Formula  Symmetry  Case  Theory  Result
monoclinic Ag1 O8 S2 Sc1  C2/m, No. 12  -  r2SCAN  onset of strong absorption (10 per μm) 5.447 eV; reflectance at 589 nm 7.234 %; refractive index at 589 nm 1.736; extinction coefficient at 589 nm 0.000; refractive index at 193 nm 1.608; extinction coefficient at 193 nm 0.235
monoclinic C₆H₃F₃  C2/c, No. 15  at 2 GPa  MN12-SX  theoretical band gap 5.45 eV
Ag2CeN2  P-3m1  -  r2SCAN  formation energy -0.36 eV per atom
tetragonal Mg1 Mn1 Se2  P4̄m2, No. 115  at 1.5 GPa  PBEsol+SOC  largest spin moment on one atom 4.258 μB; largest orbital moment on one atom, in size 0.012 μB
B3 Ga1 N2 P2  -  atomically thin sheet, +2% uniaxial strain in its plane, at right angles to a shortest lattice vector, other dimensions held  PET-OMat-S (machine-learned potential)  energy relative to the unstrained cell 4.706 meV/atom; uniaxial stress, positive in tension 3.619 N/m
orthorhombic Au3 B2  Imma, No. 74  on the lattice of Ir3B2  SG4  density of states within about 0.2 eV of the Fermi level 0.346 states/eV per atom
trigonal Pb5 S3 Sn1 Te3  P3m1, No. 156  +1.2% uniaxial strain along [0001]  HSE06  lattice constant a 4.373 Å; lattice constant c 21.77 Å; density 7.523 g/cm³; mean distance to the nearest neighbour 3.071 Å; shortest distance from Sn to its first shell of neighbours 2.925 Å; longest distance from Sn to its first shell of neighbours 3.185 Å
monoclinic Ga1 In3 N2 Sb2  Pm, No. 6  -1.2% uniaxial strain along [001]  r2SCAN  lattice constant a 5.824 Å; lattice constant b 3.271 Å; lattice constant c 8.858 Å; density 6.751 g/cm³; mean distance to the nearest neighbour 2.267 Å; shortest distance from Ga to its first shell of neighbours 1.959 Å